Simulation summary

Q: What does r2SCAN meta-GGA give for AlGaSnBi₂ (P4/mmm, #123) ((2+2) SL) (remark: doubtful: it relaxed to a cell whose proportions differ from the given one's by over 8%)?
A: The R at 589 nm is 71.18 %, the refractive index at 589 nm is 2.618, the imaginary refractive index (589 nm) is 4.821, the refractive index at 193 nm is 0.421 and the imaginary refractive index (193 nm) is 2.070.

Task: estimate the DFT (PBEsol) result for RbCuC₂ (P4/mmm, #123) (remark: doubtful: two programs disagree under PBEsol).
Answer: R at 589 nm 22.10 %, refractive index at 589 nm 2.631 and imaginary refractive index (589 nm) 0.571